Computed values

Within optB86b-vdW on r2SCAN geometries, cobalt diffusion via vacancies in rhodium aluminide [Pm3̄m] (on Al's site, paired with a vacancy of Al, rich limits set by the pure elements or spontaneous vacancies, ignoring other compounds) (remark: the same calculation in r2SCAN missed its lab check; diffusion in real samples may be far faster) is found to have an activation energy of diffusion with equilibrium vacancies (Rh-rich) of 2.59 eV and an activation energy of diffusion with equilibrium vacancies (Al-rich) of 4.32 eV.
A nearest-neighbor N_{O}–In_{Zn} pair in wurtzite zinc(II) oxide (charge +1, spin 1/2, about C1 symmetry, nucleus: O with 4 Zn at 1.97 to 1.99 Å, 3.14 Å from the atom with the most spin) was studied in r2SCAN on HSE06 geometries, where its quadrupole coupling eQVzz/h of ¹⁷O equals 0.37 MHz and its net spin on the atom (in its Voronoi cell) equals 0.041 electrons.
H-substituted R3m InGaZnO₄ (O-site fraction 1%, dopant density 4.9×10²⁰ cm⁻³) (crystal with Ga and Zn in separate layers, periodic array of neutral dopants, site beside 1 Ga and 3 Zn, at the undoped r2SCAN lattice, no spin-orbit coupling) was studied in r²SCAN (remark: the same calculation in HSE06 missed its lab check), where its optical effective mass along c (undoped host with as many electrons in rigid bands) equals 0.355 m_e and its optical effective mass perpendicular to c (undoped host with as many electrons in rigid bands) equals 0.354 m_e.
Within r2SCAN+rVV10, the band of the Al-Cl stretch of Cl bonded to Al (one mode per cell) at the reacting site after the step MoCl4* → MoCl3* + Cl* (earlier: MoCl5 dissociates at its bond to Cl) on bare Al(111) (1.1 nm² cell) (remark: the product may have lower forms) is found to have a mean length of the stretching bonds of 2.110 Å and a Cartesian force constant between the bond's two atoms (along the bond) of 13.7 eV/Å².